{"formula": "monoclinic Rb2LaBiS4", "sg": "P2/m", "xc": "r²SCAN+D4", "volume [Å³ per atom]": 29.5}